We ran r2SCAN on a (130)-oriented surface of In2NiBa (space group Cmcm) (ISPIN = 1) and found that its workfunction is 3.29 eV.
We ran r2SCAN on a (121)-oriented surface of Zn2Er (space group Imma) and found that its workfunction is 3.74 eV.
We ran r2SCAN on the (101) surface of Zr2TiN2 (space group C2/m) and found that its workfunction is 2.58 eV.
When a (201)-oriented surface of TlBe2Zr2 (space group P4/mbm) is calculated with r2SCAN, the workfunction is 4.02 eV.
When a (01-14)-oriented surface of BiAu2Ca3 (space group P-3m1) is calculated with r2SCAN+rVV10, the workfunction is 3.17 eV.
When a (001)-oriented surface of Co2Sc6H (space group P21/c) (ISPIN = 1) is calculated with r2SCAN, the workfunction is 2.87 eV.
We ran r2SCAN on the (111) surface of HfMoN2 (space group Pnma) and found that its workfunction is 3.67 eV.
We ran r2SCAN+rVV10 on a (103)-oriented surface of ZnZr2 (space group I4/mmm) and found that its workfunction is 4.28 eV.
When a (201)-oriented surface of Ti4HfN4 (space group C2/m) is calculated with r2SCAN, the workfunction is 3.05 eV.
We ran r2SCAN on a (100)-oriented surface of Pd13Te2 (space group C2/m) and found that its workfunction is 4.81 eV.
We ran r2SCAN on a (20-3)-oriented surface of Al2Zr4S (space group C2/m) and found that its workfunction is 3.74 eV.
When a (110)-oriented surface of SnHf2Sc (space group Cmcm) is calculated with r2SCAN, the workfunction is 4.10 eV.